DFT results

| crystal | system | method | remark | calculated thin-slab bandgap (before the etch step, surface states included) [eV] | vacuum-aligned HOMO level of the starting slab [eV] | lowest unoccupied orbital energy of the initial slab on the absolute vacuum scale [eV] | calculated Eg of the thin slab at the TS, surface states included [eV] | calculated E_gap (thin slab, incl. surface states, products adsorbed) [eV] |
|---|---|---|---|---|---|---|---|---|
| amorphous SiO2 with 4.1 F per nm² | etch step (*O)2SiF2 + CH3F(g) → (*O)SiF3 + *OCH3 (CH3F breaking the Si-O back bond; once the site has reacted with 1 HF), at the Si that starts bonded to F at 1.56, F at 1.57, O at 1.60 and O at 1.60 Å, whose 1.60 Å bond breaks, 1.45 nm² cell | HSE06-D3(BJ)//r2SCAN+rVV10 | one edge is a state of the slab's back; one patch of a glass that a learned potential made; one site of one small amorphous model; the surface is metastable, as it has a lower form | 7.67 | -9.83 | -2.16 | 4.45 | 7.26 |